{"compound": "Mg4VO5", "space_group": "I4/m", "method": "DFT (PBEsol)", "remark": "not the ground state", "elastic constant C44 [GPa]": 115.8, "max. atomic spin moment ms [μB]": 2.276, "VRH Poisson's ratio": 0.213, "polycrystalline longitudinal sound velocity [km/s]": 8.990, "S-wave velocity of the polycrystalline material [km/s]": 5.431, "Debye temperature derived from elastic moduli [K]": 845.6}
{"compound": "Ni2CoPtSi2", "space_group": "P4mm, #99", "method": "PET-OMat-S (machine-learned potential)", "elastic constant C44 [GPa]": 62.38, "VRH Poisson's ratio": 0.345, "polycrystalline longitudinal sound velocity [km/s]": 5.491, "S-wave velocity of the polycrystalline material [km/s]": 2.671, "Debye temperature derived from elastic moduli [K]": 388.6}
{"compound": "Zr4S3OH4Br4", "space_group": "R3m, #160", "method": "SevenNet-l3i5+D3(BJ) (machine-learned potential)", "elastic constant C44 [GPa]": 5.48, "maximum zone-centre vibrational frequency of the computational cell [cm⁻¹]": 1920, "enthalpy of mixing ΔH_mix from the R3m end members ZrSHBr and ZrOHBr [meV atom⁻¹]": 1.105, "VRH Poisson's ratio": 0.332}
{"compound": "Ga3Ag3Mg", "space_group": "R-3, #148", "method": "PET-OMat-S (machine-learned potential)", "elastic constant C44 [GPa]": 16.69, "VRH Poisson's ratio": 0.325, "polycrystalline longitudinal sound velocity [km/s]": 3.626, "S-wave velocity of the polycrystalline material [km/s]": 1.846, "Debye temperature derived from elastic moduli [K]": 227.0}
{"compound": "CoY2MgC", "space_group": "P4/mmm, #123", "method": "PET-OMat-S (machine-learned potential)", "elastic constant C44 [GPa]": 47.54, "VRH Poisson's ratio": 0.280}
{"compound": "Cu3NiSr2Si2", "space_group": "P3m1, #156", "method": "MACE-MPA-0 (machine-learned potential)", "elastic constant C44 [GPa]": 17.03, "VRH Poisson's ratio": 0.266, "polycrystalline longitudinal sound velocity [km/s]": 4.635, "S-wave velocity of the polycrystalline material [km/s]": 2.618, "Debye temperature derived from elastic moduli [K]": 320.8}
{"compound": "InAgCa2Se4", "space_group": "I-42m, #121", "method": "PET-MAD-S 1.6 (machine-learned potential)", "elastic constant C44 [GPa]": 3.90, "maximum zone-centre vibrational frequency of the computational cell [cm⁻¹]": 224.2, "VRH Poisson's ratio": 0.448, "polycrystalline longitudinal sound velocity [km/s]": 3.310, "S-wave velocity of the polycrystalline material [km/s]": 1.017, "Debye temperature derived from elastic moduli [K]": 109.1}
{"compound": "RbLuPo2", "space_group": "R-3m", "method": "r2SCAN meta-GGA", "elastic constant C44 [GPa]": 18.44, "VRH Poisson's ratio": 0.242, "polycrystalline longitudinal sound velocity [km/s]": 2.633, "S-wave velocity of the polycrystalline material [km/s]": 1.536, "Debye temperature derived from elastic moduli [K]": 149.6}
{"compound": "WRhNi6", "space_group": "I4/mmm", "method": "SevenNet-l3i5 (machine-learned potential)", "elastic constant C44 [GPa]": 130.2, "VRH Poisson's ratio": 0.354, "polycrystalline longitudinal sound velocity [km/s]": 5.543, "S-wave velocity of the polycrystalline material [km/s]": 2.632, "Debye temperature derived from elastic moduli [K]": 385.8}
{"compound": "BeAg2SnS4", "space_group": "I-4", "method": "PET-OMat-S (machine-learned potential)", "elastic constant C44 [GPa]": 25.02, "VRH Poisson's ratio": 0.344, "polycrystalline longitudinal sound velocity [km/s]": 4.404, "S-wave velocity of the polycrystalline material [km/s]": 2.149, "Debye temperature derived from elastic moduli [K]": 258.1}
{"compound": "Ca7Ba2", "space_group": "P-31m, #162", "method": "PET-OMat-S (machine-learned potential)", "elastic constant C44 [GPa]": 5.38, "VRH Poisson's ratio": 0.318}
{"compound": "ordered Cd0.25Zn0.75Se0.75Te0.25", "space_group": "R3m, #160", "method": "r2SCAN meta-GGA", "elastic constant C44 [GPa]": 20.60, "maximum zone-centre vibrational frequency of the computational cell [cm⁻¹]": 197.1, "VRH Poisson's ratio": 0.316, "polycrystalline longitudinal sound velocity [km/s]": 4.030, "S-wave velocity of the polycrystalline material [km/s]": 2.091, "Debye temperature derived from elastic moduli [K]": 236.8}
{"compound": "Al4Ni3Ti", "space_group": "I4/mmm, #139", "method": "SevenNet-0 (machine-learned potential)", "elastic constant C44 [GPa]": 59.31, "VRH Poisson's ratio": 0.374, "polycrystalline longitudinal sound velocity [km/s]": 6.329, "S-wave velocity of the polycrystalline material [km/s]": 2.842, "Debye temperature derived from elastic moduli [K]": 404.3}
{"compound": "GaHg2CuS4", "space_group": "I-4, #82", "method": "SevenNet-0 (machine-learned potential)", "elastic constant C44 [GPa]": 26.12, "VRH Poisson's ratio": 0.358}
{"compound": "InAg2Au", "space_group": "P-3m1, #164", "method": "PET-OMat-S (machine-learned potential)", "elastic constant C44 [GPa]": 26.53, "VRH Poisson's ratio": 0.435, "polycrystalline longitudinal sound velocity [km/s]": 2.825, "S-wave velocity of the polycrystalline material [km/s]": 0.961, "Debye temperature derived from elastic moduli [K]": 120.8}
{"compound": "ordered CoIn0.2Al0.8", "space_group": "P4/mmm, #123", "method": "PET-OMat-S (machine-learned potential)", "elastic constant C44 [GPa]": 115.9, "VRH Poisson's ratio": 0.264, "polycrystalline longitudinal sound velocity [km/s]": 6.389, "S-wave velocity of the polycrystalline material [km/s]": 3.617, "Debye temperature derived from elastic moduli [K]": 518.4}